{"compound": "amorphous In-Ga oxide (In:Ga = 1:2)", "system": "O atom (of a hydroxyl; neighbours Ga at 1.86 Å (which has 5 O), In at 2.28 Å (5 O); H at 0.973 Å; 0.97 Å from the defect) at interstitial H (charge +1; as a hydroxyl; nearest metals Ga at 2.5 Å, In at 2.9 Å, In at 2.9 Å, Ga at 3.0 Å and Ga at 3.2 Å)", "method": "HSE06 ΔSCF on r2SCAN geometries", "remark": "a learned potential made the glass; the structure isn't a minimum in HSE06; without the cell's charged background, about 0.2 eV higher per unit of positive charge", "oxygen 1s core-level binding energy minus its mean value in the film without defects [eV]": 1.41}
{"compound": "solvated intermediate in oxidation of the Si-Ge bond of cluster SiH₂(OH)-GeH₃ (SiGe model) by H₂SO₅ in aqueous solution", "system": "3 further explicit waters, etchant at 1 mol/L, its parts already together, multistep oxidation; at this point: adduct", "method": "ωB97M-V/SMD//B3LYP-D4", "Wiberg index of the scissile Si–Ge bond to the leaving group": 0.96, "IAO net charge q(Si) of the central atom [e]": 0.84, "IAO charge on the leaving Ge [e]": 0.18}